Calculated properties

Formula & Space group & Case & Functional & Remark & Result \\
\hline
IrPt$_3$Rh$_4$ & R$\bar{3}$m, No. 166 & - & DFT (r2SCAN) & - & density of states within about 0.2 eV of the Fermi energy 1.465 states/eV per atom \\
cadmium tin nitride & R$\bar{3}$m, No. 166 & - & DFT (LDA) & - & density of states within about 0.2 eV of the Fermi energy 0.051 states/eV per atom \\
OsPt$_4$ & I4/m, No. 87 & - & DFT (r2SCAN) & - & density of states within about 0.2 eV of the Fermi energy 0.934 states/eV per atom \\
ordered Ta$_{1.5}$Nb$_{2.5}$Au & Amm2, No. 38 & under an applied pressure of 2 GPa & hybrid DFT (HSE06) & - & density of states within about 0.2 eV of the Fermi energy 0.698 states/eV per atom \\
YHf$_2$N$_3$ & P$\bar{3}$m1, No. 164 & - & hybrid DFT (HSE06) & - & density of states within about 0.2 eV of the Fermi energy 0.211 states/eV per atom \\
V$_3$Ir$_5$ & Amm2, No. 38 & - & MS2 & - & density of states within about 0.2 eV of the Fermi energy 0.754 states/eV per atom \\
YAg2 & I4/mmm & - & DFT-PBEsol & - & density of states within about 0.2 eV of the Fermi energy 0.404 states/eV per atom; ⟨v$_F$⟩ 5.803 10⁵ m/s; Drude plasma energy ħω_p averaged over directions 4.565 eV; basal-plane Drude plasma energy ħω_p 4.766 eV; Drude plasma frequency for light polarized along c 4.135 eV; directionally averaged resistivity–mean free path product 15.82 10⁻¹⁶ Ω m² \\
Zr2TaSiC4 & P3m1 & +3% biaxial strain in the (11-20) plane, other dimensions held & DFT-PBEsol & - & density of states within about 0.2 eV of the Fermi energy 0.414 states/eV per atom; ΔE vs. the undeformed cell 29.98 meV per atom; ⟨σ$_∥$⟩ (tension positive) 10.67 GPa \\
CdZrZn$_2$ & P4/mmm, No. 123 & - & hybrid DFT (HSE06) & - & density of states within about 0.2 eV of the Fermi energy 0.374 states/eV per atom; ⟨v$_F$⟩ 7.262 10⁵ m/s \\
TaAlRu3 & Cmcm & - & LDA (VWN) & - & density of states within about 0.2 eV of the Fermi energy 0.662 states/eV per atom \\
TiTa$_2$NbC$_4$ & P4/mmm, No. 123 & - & DFT-PBEsol & doubtful & density of states within about 0.2 eV of the Fermi energy 0.338 states/eV per atom \\
Ta3Mo5 & P-4m2 & - & AM05 & - & density of states within about 0.2 eV of the Fermi energy 0.535 states/eV per atom \\
Au$_2$AgIn & I$\bar{4}$m2, No. 119 & - & WC & - & density of states within about 0.2 eV of the Fermi energy 0.290 states/eV per atom; ⟨v$_F$⟩ 11.21 10⁵ m/s \\
zinc & Fm$\bar{3}$m, No. 225 & - & SCAN & - & density of states within about 0.2 eV of the Fermi energy 0.282 states/eV per atom; ⟨v$_F$⟩ 14.63 10⁵ m/s \\
WC$_2$ & R$\bar{3}$m, No. 166 & - & optB88-vdW & - & density of states within about 0.2 eV of the Fermi energy 0.250 states/eV per atom \\
VPbO$_2$ & R$\bar{3}$m, No. 166 & +2% strain along [11$\bar{2}$0], no Poisson relaxation & DFT (r2SCAN) & doubtful: the cells may be in different spin or electronic states, so their differences needn't come from the stated change & density of states within about 0.2 eV of the Fermi energy 0.470 states/eV per atom; ⟨v$_F$⟩ 3.628 10⁵ m/s; spin polarization around the Fermi energy 83.92 %; ΔE vs. the undeformed cell -0.120 meV per atom; stress along the uniaxial loading direction (positive for tension) 2.629 GPa \\
Ti$_3$Ru & Fm$\bar{3}$m, No. 225 & - & LDA (VWN) & - & density of states within about 0.2 eV of the Fermi energy 1.875 states/eV per atom; ⟨v$_F$⟩ 2.931 10⁵ m/s; maximum site-projected spin moment 0.000 μ_B \\
TiMo$_7$ & P4/mmm, No. 123 & (001) in-plane biaxial strain of -3% & DFT-PBEsol & - & density of states within about 0.2 eV of the Fermi energy 0.508 states/eV per atom; ΔE vs. the undeformed cell 47.08 meV per atom; ⟨σ$_∥$⟩ (tension positive) -17.12 GPa \\
Ru2Rh & R32 & - & optB88-vdW & - & density of states within about 0.2 eV of the Fermi energy 0.913 states/eV per atom \\
C15 NbCr$_2$ & Fd$\bar{3}$m, No. 227 & -0.8% axial strain in the [001] direction & DFT (r2SCAN) & - & density of states within about 0.2 eV of the Fermi energy 0.995 states/eV per atom; ΔE vs. the undeformed cell 0.358 meV per atom; stress along the uniaxial loading direction (positive for tension) -1.069 GPa \\
Ni$_5$SiP & P4/mmm, No. 123 & - & hybrid DFT (HSE06) & - & density of states within about 0.2 eV of the Fermi energy 0.395 states/eV per atom \\
Zr$_2$V$_2$CN & P2/m, No. 10 & - & DFT-PBEsol & - & density of states within about 0.2 eV of the Fermi energy 0.644 states/eV per atom; G$_{VRH}$ 67.61 GPa; Young's modulus E in the Hill approximation 180.5 GPa; Drude plasma energy ħω_p averaged over directions 3.139 eV; directionally averaged resistivity–mean free path product 14.70 10⁻¹⁶ Ω m²; VRH Poisson's ratio 0.335 \\
hcp ruthenium & - & +2% strain along [1$\bar{1}$00], no Poisson relaxation & DFT-PBEsol & - & density of states within about 0.2 eV of the Fermi energy 0.805 states/eV per atom; ⟨v$_F$⟩ 6.480 10⁵ m/s; ΔE vs. the undeformed cell 10.03 meV per atom; stress along the uniaxial loading direction (positive for tension) 11.66 GPa \\
Mg$_4$NiGa & I422, No. 97 & - & DFT (r2SCAN) & - & density of states within about 0.2 eV of the Fermi energy 0.357 states/eV per atom \\
BaCa$_2$Zn$_2$ & Cmmm, No. 65 & - & WC & - & density of states within about 0.2 eV of the Fermi energy 0.967 states/eV per atom \\
LiMg & P$\bar{6}$m2, No. 187 & - & DFT (r2SCAN) & - & density of states within about 0.2 eV of the Fermi energy 0.442 states/eV per atom; Drude plasma energy ħω_p averaged over directions 7.047 eV; basal-plane Drude plasma energy ħω_p 7.428 eV; Drude plasma frequency for light polarized along c 6.216 eV; directionally averaged resistivity–mean free path product 9.804 10⁻¹⁶ Ω m²; bulk resistivity × MFP, basal plane 8.764 10⁻¹⁶ Ω m² \\
Ca$_2$Au$_2$PSb & P3m1, No. 156 & under an applied pressure of 4 GPa & DFT (LDA) & - & density of states within about 0.2 eV of the Fermi energy 0.065 states/eV per atom \\
Cu$_5$Ge & Cmmm, No. 65 & - & DFT (r2SCAN) & - & density of states within about 0.2 eV of the Fermi energy 0.297 states/eV per atom \\
Si$_3$C & Pmn2$_1$, No. 31 & (100)-plane biaxial strain: -1.5%, cell clamped out of plane & GFN1-xTB (tight binding) & - & density of states within about 0.2 eV of the Fermi energy 0.042 states/eV per atom; ΔE vs. the undeformed cell 7.351 meV per atom; ⟨σ$_∥$⟩ (tension positive) -5.086 GPa \\
Hf3WCN3 & Amm2 & - & r2SCAN+D3(BJ)-ATM & - & density of states within about 0.2 eV of the Fermi energy 0.293 states/eV per atom \\
IrRhCdPb & F$\bar{4}$3m, No. 216 & in the IrRhCdGa lattice & OFR2 & - & density of states within about 0.2 eV of the Fermi energy 0.568 states/eV per atom; ⟨v$_F$⟩ 4.272 10⁵ m/s \\
SrYAl$_4$ & I$\bar{4}$m2, No. 119 & - & r2SCAN+SOC & - & density of states within about 0.2 eV of the Fermi energy 0.619 states/eV per atom \\